Relaxed structures from a DFT study of IrCl(CO)3 adsorbed on Al/Ir-terminated IrAl(110) precovered with 5.9 CH3 per nm²

They can include metastable forms and reference structures, such as a clean host or a free molecule. Learned potentials proposed many of the starting structures, and made any amorphous part.

A slab (Al32C9ClH18Ir33O3), relaxed in rev-vdW-DF2 with the first 32 atoms held:
96
Lattice="10.4141 0 0 -3.4714 9.8185 0 0 0 25" pbc="T T F"
Ir 0.868 1.227 6
Al 3.471 1.227 6
Ir 6.075 1.227 6
Al 8.678 1.227 6
Al 0 3.682 6
Ir 2.603 3.682 6
Al 5.207 3.682 6
Ir 7.81 3.682 6
Ir -0.868 6.136 6
Al 1.736 6.136 6
Ir 4.339 6.136 6
Al 6.943 6.136 6
Al -1.736 8.591 6
Ir 0.868 8.591 6
Al 3.471 8.591 6
Ir 6.075 8.591 6
Al 0 0 8.126
Ir 2.603 0 8.126
Al 5.207 0 8.126
Ir 7.81 0 8.126
Ir -0.868 2.455 8.126
Al 1.736 2.455 8.126
Ir 4.339 2.455 8.126
Al 6.943 2.455 8.126
Al -1.736 4.909 8.126
Ir 0.868 4.909 8.126
Al 3.471 4.909 8.126
Ir 6.075 4.909 8.126
Ir -2.603 7.364 8.126
Al 0 7.364 8.126
Ir 2.603 7.364 8.126
Al 5.207 7.364 8.126
Ir 0.865 1.225 10.2
Ir 2.615 3.67 10.226
Ir 7.783 3.689 10.249
Ir -0.857 6.12 10.2
Ir 4.336 6.149 10.223
Ir 0.841 8.621 10.208
Ir 6.096 8.575 10.206
Al 3.461 1.23 10.302
Al 8.67 1.22 10.29
Ir 6.046 1.262 10.268
Al -0.009 3.684 10.287
Al 5.2 3.69 10.254
Al 6.94 6.132 10.286
Al 1.719 6.156 10.281
Al -1.746 8.579 10.294
Al 3.465 8.617 10.277
Ir 7.769 0.013 12.339
Ir -0.865 2.447 12.38
Al 1.659 2.461 12.362
Al 8.669 4.919 12.402
Ir 0.828 4.957 12.379
Al 3.351 5.022 12.358
Ir 7.743 7.34 12.354
Al -0.031 7.388 12.389
Ir 2.577 7.424 12.355
Al 5.166 7.438 12.439
Ir -0.901 9.811 12.405
Al 6.915 9.809 12.413
Al 5.178 0.024 12.46
Al 7.02 2.434 12.483
Ir 4.267 2.53 12.516
Ir 5.941 4.939 12.45
C 3.798 2.777 14.345
C 5.048 9.196 14.311
C 5.472 5.163 14.367
C -2.108 6.733 14.375
C -0.789 2.316 14.536
C 1.115 4.866 14.521
C 2.19 7.807 14.461
C 2.359 0.025 14.562
H -1.99 5.653 14.59
H 4.994 8.129 14.602
H 6.058 9.523 14.621
Ir 6.036 3.223 14.66
H -1.186 7.197 14.756
H 1.212 7.448 14.807
H 2.277 8.86 14.763
H 1.983 0.986 14.928
H 0.112 1.81 14.914
H 8.754 1.772 14.91
H -0.789 3.325 14.948
H 1.112 3.845 14.902
H 2.041 5.345 14.856
H -1.807 9.07 14.898
H 0.277 5.403 14.991
H 7.472 7.067 15.01
H 2.965 7.25 15.006
H -0.136 9.679 15.041
H 4.325 9.715 14.957
O 5.061 5.915 15.199
O 3.188 2.881 15.341
C 7.296 3.817 15.909
Cl 5.894 1.274 15.957
O 7.975 4.176 16.766

A slab (Al32C9ClH18Ir33O3), relaxed in rev-vdW-DF2 with the first 32 atoms held:
96
Lattice="10.4141 0 0 -3.4714 9.8185 0 0 0 25" pbc="T T F"
Ir 0.868 1.227 6
Al 3.471 1.227 6
Ir 6.075 1.227 6
Al 8.678 1.227 6
Al 0 3.682 6
Ir 2.603 3.682 6
Al 5.207 3.682 6
Ir 7.81 3.682 6
Ir -0.868 6.136 6
Al 1.736 6.136 6
Ir 4.339 6.136 6
Al 6.943 6.136 6
Al -1.736 8.591 6
Ir 0.868 8.591 6
Al 3.471 8.591 6
Ir 6.075 8.591 6
Al 0 0 8.126
Ir 2.603 0 8.126
Al 5.207 0 8.126
Ir 7.81 0 8.126
Ir -0.868 2.455 8.126
Al 1.736 2.455 8.126
Ir 4.339 2.455 8.126
Al 6.943 2.455 8.126
Al -1.736 4.909 8.126
Ir 0.868 4.909 8.126
Al 3.471 4.909 8.126
Ir 6.075 4.909 8.126
Ir -2.603 7.364 8.126
Al 0 7.364 8.126
Ir 2.603 7.364 8.126
Al 5.207 7.364 8.126
Ir 0.887 1.21 10.208
Ir 6.035 1.262 10.244
Ir 2.603 3.674 10.207
Ir 7.807 3.692 10.218
Ir -0.889 6.129 10.25
Ir 4.349 6.133 10.204
Ir 0.878 8.585 10.197
Ir 6.108 8.581 10.248
Al 3.465 1.222 10.283
Al 8.681 1.228 10.261
Al 0.004 3.669 10.296
Al 5.199 3.688 10.268
Al 1.732 6.135 10.28
Al 6.949 6.146 10.32
Al -1.729 8.573 10.321
Al 3.468 8.604 10.253
Ir 2.607 7.408 12.347
Ir 4.396 9.765 12.255
Ir 2.633 0 12.382
Al 1.7 2.44 12.432
Ir 9.555 2.408 12.376
Ir 4.256 2.5 12.419
Al 7.016 2.47 12.359
Ir 0.875 4.911 12.385
Ir 6 4.932 12.41
Al 8.683 4.869 12.434
Al 3.402 4.958 12.363
Al 0.043 7.374 12.372
Al 5.172 7.356 12.401
Al -3.432 9.815 12.44
Al 5.201 0.006 12.451
Ir 7.81 7.34 12.521
C -1.907 6.234 14.32
C 7.027 8.441 14.312
C 3.967 2.64 14.434
C 5.619 5.043 14.437
H -1.579 5.168 14.384
H 6.617 9.479 14.362
Cl 6.744 0.6 14.463
C 9.627 2.196 14.541
C 0.948 4.923 14.539
C 2.851 7.371 14.503
C -0.349 9.511 14.483
Ir 5.921 3.117 14.606
H 4.093 0.086 14.814
H -1.068 6.761 14.792
H 6.224 7.847 14.772
H 3.719 7.949 14.834
H -0.381 8.462 14.808
H 9.138 1.271 14.867
H 0.239 2.208 14.935
H 1.883 4.501 14.927
H 0.868 5.945 14.919
H 2.965 6.356 14.891
H 2.358 0.25 15.038
H 9.072 3.019 15.014
H 0.136 4.324 14.955
H 7.645 6.266 14.989
H 1.957 7.818 14.961
H -2.527 8.464 14.986
O 3.081 2.594 15.229
O 5.361 5.926 15.21
C 6.365 3.089 16.434
O 6.697 3.063 17.542

A slab (Al32C9ClH18Ir33O3), relaxed in rev-vdW-DF2 with the first 32 atoms held:
96
Lattice="10.4141 0 0 -3.4714 9.8185 0 0 0 25" pbc="T T F"
Ir 0.868 1.227 6
Al 3.471 1.227 6
Ir 6.075 1.227 6
Al 8.678 1.227 6
Al 0 3.682 6
Ir 2.603 3.682 6
Al 5.207 3.682 6
Ir 7.81 3.682 6
Ir -0.868 6.136 6
Al 1.736 6.136 6
Ir 4.339 6.136 6
Al 6.943 6.136 6
Al -1.736 8.591 6
Ir 0.868 8.591 6
Al 3.471 8.591 6
Ir 6.075 8.591 6
Al 0 0 8.126
Ir 2.603 0 8.126
Al 5.207 0 8.126
Ir 7.81 0 8.126
Ir -0.868 2.455 8.126
Al 1.736 2.455 8.126
Ir 4.339 2.455 8.126
Al 6.943 2.455 8.126
Al -1.736 4.909 8.126
Ir 0.868 4.909 8.126
Al 3.471 4.909 8.126
Ir 6.075 4.909 8.126
Ir -2.603 7.364 8.126
Al 0 7.364 8.126
Ir 2.603 7.364 8.126
Al 5.207 7.364 8.126
Ir 0.881 1.212 10.201
Ir 2.593 3.686 10.222
Ir 7.784 3.686 10.244
Ir -0.885 6.141 10.197
Ir 4.339 6.15 10.223
Ir 0.859 8.613 10.212
Ir 6.102 8.571 10.205
Al 3.467 1.232 10.297
Al 8.678 1.22 10.287
Ir 6.048 1.257 10.27
Al -0.016 3.68 10.28
Al 5.194 3.688 10.251
Al 6.933 6.127 10.289
Al 1.712 6.16 10.284
Al -1.735 8.588 10.299
Al 3.467 8.619 10.285
Ir 7.787 0.015 12.333
Ir 2.584 0.013 12.409
Ir -0.869 2.467 12.365
Al 1.655 2.458 12.377
Ir 0.834 4.929 12.364
Al 8.661 4.9 12.392
Al 3.344 5.033 12.355
Ir 7.774 7.319 12.378
Al -0.033 7.384 12.382
Ir 2.56 7.43 12.384
Al 5.167 7.425 12.424
Al 6.929 9.807 12.404
Al 5.193 0.044 12.505
Al 7.025 2.426 12.466
Ir 4.252 2.55 12.486
Ir 5.943 4.934 12.451
C 3.732 2.947 14.276
C 5.17 9.213 14.262
C 5.505 5.13 14.38
C 0.34 5.271 14.442
C -0.371 2.121 14.46
C -2.447 7.032 14.514
C 2.454 7.524 14.544
H 6.203 9.49 14.535
Ir 6.005 3.144 14.616
H 5.089 8.153 14.574
C -0.896 9.759 14.571
H 0.394 1.365 14.692
H -0.609 4.824 14.761
H 7.844 5.991 14.83
H 0.314 6.319 14.758
H -0.027 3.049 14.917
H -1.486 7.377 14.903
H 1.47 7.874 14.888
H 3.186 8.223 14.947
H -1.878 9.446 14.939
H 4.507 9.783 14.931
H 2.82 0.907 15.011
H 9.117 1.804 14.951
H 1.15 4.786 15.006
H 2.627 6.534 14.979
H 7.174 7.608 15.01
H -0.158 9.042 14.96
O 3.075 3.194 15.222
O 5.119 5.87 15.228
Cl 5.755 1.092 15.726
C 7.369 3.611 15.809
O 8.164 3.879 16.598

A slab (Al32C9ClH18Ir33O3), relaxed in rev-vdW-DF2 with the first 32 atoms held:
96
Lattice="10.4141 0 0 -3.4714 9.8185 0 0 0 25" pbc="T T F"
Ir 0.868 1.227 6
Al 3.471 1.227 6
Ir 6.075 1.227 6
Al 8.678 1.227 6
Al 0 3.682 6
Ir 2.603 3.682 6
Al 5.207 3.682 6
Ir 7.81 3.682 6
Ir -0.868 6.136 6
Al 1.736 6.136 6
Ir 4.339 6.136 6
Al 6.943 6.136 6
Al -1.736 8.591 6
Ir 0.868 8.591 6
Al 3.471 8.591 6
Ir 6.075 8.591 6
Al 0 0 8.126
Ir 2.603 0 8.126
Al 5.207 0 8.126
Ir 7.81 0 8.126
Ir -0.868 2.455 8.126
Al 1.736 2.455 8.126
Ir 4.339 2.455 8.126
Al 6.943 2.455 8.126
Al -1.736 4.909 8.126
Ir 0.868 4.909 8.126
Al 3.471 4.909 8.126
Ir 6.075 4.909 8.126
Ir -2.603 7.364 8.126
Al 0 7.364 8.126
Ir 2.603 7.364 8.126
Al 5.207 7.364 8.126
Ir 0.865 1.225 10.2
Ir 2.616 3.669 10.226
Ir 7.783 3.689 10.249
Ir -0.857 6.12 10.2
Ir 4.336 6.149 10.223
Ir 0.842 8.62 10.209
Ir 6.097 8.574 10.206
Al 3.461 1.229 10.302
Al 8.67 1.219 10.289
Ir 6.046 1.261 10.267
Al -0.009 3.683 10.287
Al 5.2 3.69 10.254
Al 6.941 6.132 10.286
Al 1.719 6.155 10.282
Al -1.745 8.579 10.294
Al 3.464 8.617 10.277
Ir 7.769 0.012 12.338
Ir -0.865 2.446 12.38
Al 1.66 2.46 12.362
Al 8.67 4.919 12.402
Ir 0.829 4.956 12.378
Al 3.351 5.022 12.358
Ir 7.744 7.34 12.354
Al -0.03 7.387 12.39
Ir 2.578 7.423 12.356
Al 5.166 7.437 12.439
Ir -0.9 9.81 12.406
Al 6.916 9.808 12.413
Al 5.179 0.024 12.46
Al 7.021 2.433 12.483
Ir 4.267 2.53 12.515
Ir 5.942 4.939 12.45
C 3.801 2.776 14.345
C 5.052 9.195 14.309
C 5.476 5.164 14.367
C -2.102 6.729 14.374
C -0.792 2.317 14.536
C 1.119 4.861 14.52
C 2.197 7.802 14.464
C 2.362 0.025 14.562
H -1.984 5.649 14.588
H 5.002 8.128 14.6
H 6.061 9.525 14.621
Ir 6.035 3.221 14.66
H -1.178 7.192 14.753
H 1.219 7.444 14.811
H 2.285 8.855 14.766
H 1.976 0.982 14.926
H 0.108 1.81 14.915
H 8.75 1.774 14.909
H -0.791 3.327 14.948
H 1.113 3.84 14.9
H 2.047 5.336 14.855
H -1.797 9.063 14.899
H 0.284 5.402 14.991
H 7.48 7.064 15.011
H 2.972 7.244 15.006
H -0.132 9.69 15.041
H 4.327 9.711 14.956
O 5.071 5.918 15.201
O 3.189 2.879 15.341
C 7.295 3.814 15.911
Cl 5.894 1.271 15.956
O 7.97 4.17 16.771

A slab (Al32C9ClH18Ir33O3), relaxed in rev-vdW-DF2 with the first 32 atoms held:
96
Lattice="10.4141 0 0 -3.4714 9.8185 0 0 0 25" pbc="T T F"
Ir 0.868 1.227 6
Al 3.471 1.227 6
Ir 6.075 1.227 6
Al 8.678 1.227 6
Al 0 3.682 6
Ir 2.603 3.682 6
Al 5.207 3.682 6
Ir 7.81 3.682 6
Ir -0.868 6.136 6
Al 1.736 6.136 6
Ir 4.339 6.136 6
Al 6.943 6.136 6
Al -1.736 8.591 6
Ir 0.868 8.591 6
Al 3.471 8.591 6
Ir 6.075 8.591 6
Al 0 0 8.126
Ir 2.603 0 8.126
Al 5.207 0 8.126
Ir 7.81 0 8.126
Ir -0.868 2.455 8.126
Al 1.736 2.455 8.126
Ir 4.339 2.455 8.126
Al 6.943 2.455 8.126
Al -1.736 4.909 8.126
Ir 0.868 4.909 8.126
Al 3.471 4.909 8.126
Ir 6.075 4.909 8.126
Ir -2.603 7.364 8.126
Al 0 7.364 8.126
Ir 2.603 7.364 8.126
Al 5.207 7.364 8.126
Ir 0.881 1.212 10.2
Ir 2.593 3.686 10.222
Ir 7.784 3.685 10.244
Ir -0.885 6.14 10.197
Ir 4.338 6.15 10.223
Ir 0.859 8.613 10.213
Ir 6.102 8.57 10.205
Al 3.467 1.232 10.297
Al 8.678 1.219 10.287
Ir 6.048 1.257 10.271
Al -0.016 3.68 10.281
Al 5.194 3.688 10.251
Al 6.933 6.126 10.288
Al 1.712 6.16 10.284
Al -1.735 8.587 10.299
Al 3.467 8.619 10.285
Ir 7.786 0.014 12.334
Ir 2.584 0.012 12.409
Ir -0.87 2.465 12.364
Al 1.654 2.458 12.374
Ir 0.832 4.929 12.366
Al 8.66 4.899 12.393
Al 3.343 5.034 12.356
Ir 7.773 7.318 12.377
Al -0.034 7.383 12.382
Ir 2.559 7.43 12.385
Al 5.166 7.425 12.424
Al 6.929 9.806 12.403
Al 5.192 0.044 12.508
Al 7.025 2.426 12.464
Ir 4.25 2.551 12.485
Ir 5.942 4.934 12.451
C 3.732 2.947 14.275
C 5.168 9.206 14.262
C 5.506 5.128 14.381
C 0.352 5.258 14.449
C -0.372 2.111 14.458
C -2.438 7.021 14.512
C 2.45 7.529 14.544
H 6.203 9.479 14.534
Ir 6.006 3.141 14.613
H 5.083 8.146 14.575
C -0.906 9.762 14.57
H 0.387 1.349 14.689
H -0.595 4.806 14.768
H 7.863 5.977 14.826
H 0.324 6.304 14.767
H -0.017 3.036 14.914
H -1.48 7.373 14.9
H 1.46 7.863 14.887
H 3.169 8.242 14.945
H -1.882 9.427 14.937
H 4.507 9.778 14.932
H 2.785 0.916 15.011
H 9.114 1.802 14.95
H 1.165 4.773 15.008
H 2.64 6.543 14.982
H 7.178 7.587 15.011
H -0.154 9.063 14.964
O 3.078 3.192 15.224
O 5.12 5.867 15.23
Cl 5.749 1.089 15.72
C 7.371 3.603 15.806
O 8.17 3.869 16.592

A slab (Al32C9ClH18Ir33O3), relaxed in rev-vdW-DF2 with the first 32 atoms held:
96
Lattice="10.4141 0 0 -3.4714 9.8185 0 0 0 25" pbc="T T F"
Ir 0.868 1.227 6
Al 3.471 1.227 6
Ir 6.075 1.227 6
Al 8.678 1.227 6
Al 0 3.682 6
Ir 2.603 3.682 6
Al 5.207 3.682 6
Ir 7.81 3.682 6
Ir -0.868 6.136 6
Al 1.736 6.136 6
Ir 4.339 6.136 6
Al 6.943 6.136 6
Al -1.736 8.591 6
Ir 0.868 8.591 6
Al 3.471 8.591 6
Ir 6.075 8.591 6
Al 0 0 8.126
Ir 2.603 0 8.126
Al 5.207 0 8.126
Ir 7.81 0 8.126
Ir -0.868 2.455 8.126
Al 1.736 2.455 8.126
Ir 4.339 2.455 8.126
Al 6.943 2.455 8.126
Al -1.736 4.909 8.126
Ir 0.868 4.909 8.126
Al 3.471 4.909 8.126
Ir 6.075 4.909 8.126
Ir -2.603 7.364 8.126
Al 0 7.364 8.126
Ir 2.603 7.364 8.126
Al 5.207 7.364 8.126
Ir 0.882 1.224 10.196
Ir 6.109 1.203 10.206
Ir 2.568 3.703 10.2
Ir 7.77 3.704 10.198
Ir -0.875 6.14 10.214
Ir 4.342 6.13 10.209
Ir 0.882 8.586 10.226
Ir 6.088 8.584 10.204
Al 3.485 1.226 10.27
Al 8.685 1.235 10.267
Al -0.016 3.685 10.271
Al 5.193 3.672 10.276
Al 1.728 6.138 10.327
Al 6.938 6.138 10.321
Al -1.716 8.598 10.313
Al 3.476 8.584 10.324
Ir -0.862 2.453 12.248
Ir 4.339 2.45 12.258
Ir 2.664 0.03 12.362
Ir 7.872 0.037 12.399
Ir 0.828 4.855 12.412
Al 3.441 4.891 12.42
Ir 6.034 4.871 12.413
Al 8.652 4.9 12.411
Ir -2.59 7.375 12.412
Al 0.015 7.372 12.436
Ir 2.605 7.355 12.422
Al 5.218 7.362 12.395
Al -3.441 9.813 12.39
Al 5.244 0.007 12.487
Al 1.741 2.443 12.453
Al 6.938 2.446 12.452
C 1.979 0.695 14.345
C 8.122 0.113 14.547
C 0.418 4.955 14.549
C 2.995 7.043 14.531
H 1.895 1.775 14.597
C 5.803 4.86 14.568
C -2.413 7.305 14.569
H 1.03 0.246 14.686
H 8.54 1.073 14.88
H 5.025 4.157 14.893
H -0.482 4.408 14.868
H 0.347 5.986 14.922
H 2.919 5.996 14.859
H 8.117 6.282 14.947
H 3.966 7.429 14.869
H -1.567 7.904 14.926
H 5.297 9.131 14.941
H 2.777 0.309 14.994
H 1.272 4.476 15.048
H 6.755 4.544 15.012
H 5.563 5.854 14.966
H 7.084 7.713 15.022
H 3.648 9.809 14.988
H 2.212 7.608 15.057
C 4.138 2.152 16.807
O 3.265 2.892 16.782
Cl 0.581 8.943 16.917
Ir 5.582 0.899 17.028
C 6.856 2.255 17.04
O 7.669 3.074 17.033
C 3.399 9.411 17.651
O 4.12 8.639 18.085

A slab (Al32C9ClH18Ir33O3), relaxed in rev-vdW-DF2 with the first 32 atoms held:
96
Lattice="10.4141 0 0 -3.4714 9.8185 0 0 0 25" pbc="T T F"
Ir 0.868 1.227 6
Al 3.471 1.227 6
Ir 6.075 1.227 6
Al 8.678 1.227 6
Al 0 3.682 6
Ir 2.603 3.682 6
Al 5.207 3.682 6
Ir 7.81 3.682 6
Ir -0.868 6.136 6
Al 1.736 6.136 6
Ir 4.339 6.136 6
Al 6.943 6.136 6
Al -1.736 8.591 6
Ir 0.868 8.591 6
Al 3.471 8.591 6
Ir 6.075 8.591 6
Al 0 0 8.126
Ir 2.603 0 8.126
Al 5.207 0 8.126
Ir 7.81 0 8.126
Ir -0.868 2.455 8.126
Al 1.736 2.455 8.126
Ir 4.339 2.455 8.126
Al 6.943 2.455 8.126
Al -1.736 4.909 8.126
Ir 0.868 4.909 8.126
Al 3.471 4.909 8.126
Ir 6.075 4.909 8.126
Ir -2.603 7.364 8.126
Al 0 7.364 8.126
Ir 2.603 7.364 8.126
Al 5.207 7.364 8.126
Ir 0.89 1.215 10.208
Ir 6.074 1.249 10.25
Ir 2.624 3.654 10.248
Ir 7.8 3.682 10.218
Ir 4.346 6.128 10.205
Ir -0.914 6.163 10.244
Ir 0.877 8.584 10.197
Ir 6.082 8.594 10.207
Al 3.49 1.227 10.322
Al 8.692 1.228 10.296
Al 0.001 3.679 10.261
Al 5.2 3.672 10.32
Al 1.722 6.136 10.253
Al 6.934 6.142 10.268
Al -1.733 8.599 10.284
Al 3.472 8.595 10.28
Ir 0.936 4.873 12.255
Ir 2.563 7.345 12.347
Al 0.001 0.038 12.431
Al 1.752 2.419 12.441
Ir -0.821 2.461 12.376
Al 6.982 2.463 12.434
Al 8.688 4.834 12.358
Al 3.467 4.945 12.401
Ir 6.029 4.972 12.411
Al 5.138 7.412 12.363
Ir 7.74 7.427 12.42
Ir -0.86 9.791 12.383
Al 1.74 9.774 12.371
Ir 4.34 9.81 12.385
Ir 4.361 2.463 12.522
Al -0.008 7.368 12.452
C 5.634 2.17 14.321
C 3.062 2.835 14.312
H 6.75 2.213 14.384
H 1.947 2.879 14.361
C 5.801 5.294 14.438
C 7.511 7.651 14.435
C -0.594 2.458 14.541
Cl -0.051 5.711 14.463
C 2.681 7.125 14.503
C -0.408 9.43 14.483
C 4.354 9.735 14.539
Ir 7.718 5.65 14.606
H 5.416 1.204 14.793
H 3.356 3.79 14.771
H 2.427 6.112 14.832
H -0.451 8.383 14.813
H 0.568 9.814 14.81
H -0.263 1.486 14.933
H 0.114 3.227 14.868
H 3.674 7.356 14.891
H 5.063 8.993 14.926
H 3.364 9.469 14.918
H 2.28 0.143 15.039
H 8.119 0.881 14.955
H 3.326 2.016 14.986
H 8.859 2.705 15.015
H 5.318 2.973 14.99
H 1.96 7.816 14.961
O 4.884 5.243 15.213
O 7.258 8.5 15.232
C 7.892 5.241 16.435
O 8.025 4.934 17.542
